Crystal & Symmetry & Theory & ε″ (interband, 0.5 eV) & ε″ (interband, 0.75 eV) & ε″ (interband, 1 eV) & ε″ (interband, 1.25 eV) & ε″ (interband, 1.5 eV) & ε″ (interband, 2 eV) \\
\hline
FePd2Ag & R3m & r²SCAN & 56 & 29 & 21 & 18 & 19 & 16 \\
Cu4Au3Zn4 & Immm & r²SCAN & 88 & 47 & 23 & 14 & 13 & 12 \\
Mg2PdSi2 & P4/mbm & r²SCAN & 10 & 5.2 & 4.6 & 6.5 & 9.3 & 22 \\
damiaoite (PtIn2) & - & r²SCAN & 30 & 26 & 23 & 15 & 7.1 & 4.4 \\